With r2SCAN, we obtain for a random solid solution of V3Ge0.75Al0.25 in Pm-3n an average sphere-integrated spin moment magnitude per V atom of 0.66 Bohr magnetons.
Calculations on a random solid solution of Mo0.5Cr0.5P4 in C2/c with r2SCAN yield an average sphere-integrated spin moment magnitude per Cr atom of 1.16 Bohr magnetons and an average sphere-integrated spin moment magnitude per Mo atom of 0.16 Bohr magnetons.
With r2SCAN+U, we obtain for a random solid solution of Sr2V0.75Mn0.25O4 in I4/mmm an average sphere-integrated spin moment magnitude per V atom of 0.58 Bohr magnetons and an average sphere-integrated spin moment magnitude per Mn atom of 3.06 Bohr magnetons.
Calculations on a random solid solution of Fe0.5Y0.5Pd3 in Pm-3m with r2SCAN yield an average sphere-integrated spin moment magnitude per Fe atom of 3.62 Bohr magnetons and an average sphere-integrated spin moment magnitude per Pd atom of 0.17 Bohr magnetons.
Calculations on a random solid solution of Zr0.938V0.062O2 in P21/c with r2SCAN yield an average sphere-integrated spin moment magnitude per V atom of 0.80 Bohr magnetons.
With r2SCAN, we obtain for a random solid solution of Ru0.75Co0.25 in P63/mmc an average sphere-integrated spin moment magnitude per Ru atom of 0.06 Bohr magnetons and an average sphere-integrated spin moment magnitude per Co atom of 1.70 Bohr magnetons.
With r2SCAN+U, we obtain for a random solid solution of La0.25Y0.75VO3 in P21/c an average sphere-integrated spin moment magnitude per V atom of 1.51 Bohr magnetons.
Calculations on a random solid solution of Ta0.75W0.25Se2 in P63/mmc with r2SCAN+rVV10 yield an average sphere-integrated spin moment magnitude per Ta atom of 0.15 Bohr magnetons and an average sphere-integrated spin moment magnitude per W atom of 0.08 Bohr magnetons.
With r2SCAN, we obtain for a random alloy of Mg0.25Cu0.75WO4 in P2/c (remark: The cell didn't keep the structure that is given, since it was strained by 6%, so its values are those of a distorted form) an average sphere-integrated spin moment magnitude per Cu atom of 0.69 Bohr magnetons.
With r2SCAN, we obtain for a random solid solution of Co21GeWB6 in Fm-3m an average sphere-integrated spin moment magnitude per Co atom of 1.30 Bohr magnetons, an average sphere-integrated spin moment magnitude per W atom of 0.12 Bohr magnetons and an average sphere-integrated spin moment magnitude per B atom of 0.08 Bohr magnetons.
Calculations on a random solid solution of Hf0.75Cr0.25N in Fm-3m with r2SCAN yield an average sphere-integrated spin moment magnitude per Cr atom of 2.42 Bohr magnetons.